First-principles data

formula & symmetry & method & result \\
\hline
BaSiAs$_2$ & I$\bar{4}$2d & r2SCAN & ρ$_{calc}$ 4.81 g/cm^3; energy of cohesion 3.90 eV per atom \\
DyPtGe$_2$ & Immm & r2SCAN & ρ$_{calc}$ 10.86 g/cm^3; energy above the lowest-energy combination of other phases -9 meV atom⁻¹; DOS at E$_F$ 0.26 per eV per atom \\
matlockite-type CaBrF & - & r2SCAN & ρ$_{calc}$ 3.71 g/cm^3; energy above the lowest-energy combination of other phases -24 meV atom⁻¹; energy of cohesion 4.73 eV per atom \\
Ca$_5$Si$_2$N$_6$ & C2/m & r2SCAN & ρ$_{calc}$ 3.06 g/cm^3; energy above the lowest-energy combination of other phases 18 meV atom⁻¹; energy of cohesion 5.06 eV per atom \\